| Formula | Symmetry | Case | Functional | Remark | Result |
|---|---|---|---|---|---|
| HfRe2N6 | Pbcn | - | r2SCAN+rVV10 | - | net magnetization 0.00 μB/atom |
| As2S9 | P321 | - | r2SCAN+rVV10 | - | density ρ 1.57 g cm⁻³; E_coh per atom 3.06 eV per atom |
| BiSc(BO3)2 | R-3 | - | r2SCAN | - | mean atomic volume 11.4 Å³/atom |
| NaLi6Pb8Cl24 | P-1 | (1 -1 2) face | r2SCAN | perhaps lowered by a distortion | surface formation energy 0.21 J m-2 |
| V17Si40 | P1 | - | r2SCAN | the magnetic order is undecided | highest magnetic moment on any atom 0.14 μ_B; μ0M 0.02 T; modulus of the electron spin polarization P(EF) 6 %; FM stabilisation energy against the most favourable competing order 0.0 meV per magnetic atom |
| YCu6Ga6 | Immm | (0 0 1) face | r2SCAN | on the YCu2Ga2 side of (001), nearest to Cu and Y | energy barrier for NH3 dissociation from the molecularly adsorbed state (r²SCAN) 1.04 eV; energy of the NH3 dissociation transition state with the r2SCAN functional -0.07 eV |
| ordered MgHf0.25Ti0.75N2 | P2/m | - | an optimally tuned hybrid (PBE-based) | - | tuned percentage of short-range HF exchange 18.2 %; spatial spread of the Wannier orbital on which the hybrid functional is tuned 1.73 Å² |
| TlIn3Se4 | I422 | - | r2SCAN+rVV10 | - | net magnetization 0.00 μB/atom |
| CoMnO4 | C2/c | - | r2SCAN+U | - | density ρ 4.66 g cm⁻³; signed distance to the hull of all other phases (positive above) 152 meV/atom |
| AgZn2AlO4 | I-42m | (1 0 1) face | r2SCAN | - | surface formation energy 0.95 J m-2 |
| Li3N (lithium nitride) | P6/mmm | - | r2SCAN | - | bulk modulus 56 GPa |
| WIr6 | P63/m | (12-30) face | r2SCAN | - | vacuum work function 5.26 eV |
| VSbO2F6 | Amm2 | - | r2SCAN+rVV10 | - | mean atomic volume 12.3 Å³/atom |
| Hg2GeO4 | Fddd | (001) surface | r2SCAN | - | VBM depth below vacuum 7.25 eV |
| SrCoGe3 | I4mm | - | r2SCAN | - | modulus of elasticity in shear 45 GPa; Young's modulus E 115 GPa |
| HfHg | P4/mmm | - | r2SCAN | - | formation enthalpy -0.08 eV per atom |